Computed values

CH₂C(CH₂)CHO* + O* → CH₂C(CH₂)CO* + OH* step on the (0001) surface of Ru
functional: harmonic transition-state theory on optB88-vdW//rev-vdW-DF2
remark: the same calculation in rev-vdW-DF2 missed its lab check on barriers
log10 of the site-normalized forward rate constant in s⁻¹ at unit coverages, 200 °C: -3.0
log10 of the site-normalized forward rate constant in s⁻¹ at unit coverages, 300 °C: -0.1
log10 of the site-normalized forward rate constant in s⁻¹ at unit coverages, 400 °C: 2.0
log10 of the site-normalized backward rate constant in s⁻¹ at unit coverages, 300 °C: 4.4

the reaction MoH2(EtCp)2* → MoH(EtCp)2* + H* on Mo(110)
functional: harmonic transition-state theory on r2SCAN+rVV10//rev-vdW-DF2
remark: the same calculation in rev-vdW-DF2 missed its lab check on barriers; it probably has a faster way to split
log10 k_fwd (s⁻¹) at 200 °C: 11.8
log10 k_fwd (s⁻¹) at 300 °C: 12.1
log10 k_fwd (s⁻¹) at 400 °C: 12.3
log10 of the site-normalized backward rate constant in s⁻¹ at unit coverages, 300 °C: 9.5
log10 of the reaction probability per gas-surface collision at 300 °C: 0.0

isomerization of the cyclic adsorbate cyclo[C(C)CCHCHCH]* to ring-opened CCHCHCHCC* on Ir(111)
functional: harmonic transition-state theory on optB88-vdW//rev-vdW-DF2
remark: the same calculation in rev-vdW-DF2 missed its lab check on barriers
log10 k_fwd (s⁻¹) at 200 °C: 4.3
log10 k_fwd (s⁻¹) at 300 °C: 6.0
log10 k_fwd (s⁻¹) at 400 °C: 7.2
log10 kr (s⁻¹) for the reverse reaction at 300 °C: 2.3

CCHCHCHCCHCHC* → CCHCHCHC* + CHCHC* on Rh(111) precovered with 3.0 I atoms/nm², simulation cell of 1.01 nm² in the surface plane
functional: harmonic transition-state theory on r2SCAN+rVV10//rev-vdW-DF2
remark: the same calculation in rev-vdW-DF2 missed its lab check on clean surfaces' barriers; the slab's lower magnetic state isn't used
log10 k_fwd (s⁻¹) at 200 °C: 0.9
log10 k_fwd (s⁻¹) at 300 °C: 3.2
log10 k_fwd (s⁻¹) at 400 °C: 4.8
log10 of the site-normalized backward rate constant in s⁻¹ at unit coverages, 300 °C: -1.6